First-principles data

compound & case & method & remark & result \\
\hline
bare AlN(10-10) & Hf atom (in C9H24HfN3; bonded to 3 N, and to 2 N of the surface) of reacted Hf(NEtMe)4 (split into C9H24HfN3 (on Al and N) and C3H8N (on Al)), coverage 0.59 per nm² & r2SCAN+rVV10 & other products may be lower & d$_{min}$(Hf–N) 2.07 angstrom; length of the longest hafnium–nitrogen bond 2.40 angstrom; smallest r(Hf–N) to a substrate atom 2.14 angstrom; maximum Hf–N bond distance to the substrate 2.25 angstrom; perpendicular height above the outermost heavy atom of the adsorbate-free substrate 1.8 angstrom \\
adsorbate-free W(110) & Hf atom (bonded to 4 N) of intact adsorbed Hf(NEtMe)4, coverage 0.67 per nm² & r2SCAN+rVV10 & - & d$_{min}$(Hf–N) 2.08 angstrom; length of the longest hafnium–nitrogen bond 2.17 angstrom; perpendicular height above the outermost heavy atom of the adsorbate-free substrate 2.7 angstrom \\